Computed values

solid Fe(tmeda)(hfac)2, C2/c molecular crystal with 2 formula units in the primitive unit cell; r2SCAN+rVV10//rev-vdW-DF2 (remark: the same calculation in rev-vdW-DF2 missed its lab check on differences between like compounds); subl. enthalpy (298 K) 141.2 kJ mol⁻¹
sublimation 1/2 Al2(NHtBu)2(NMe2)4(s) → AlC8H22N3(g), P21/c molecular crystal with 2 formula units in the primitive unit cell; r2SCAN+rVV10//rev-vdW-DF2 (remark: the same calculation in rev-vdW-DF2 missed its lab check on differences between like compounds); subl. enthalpy (298 K) 195.7 kJ mol⁻¹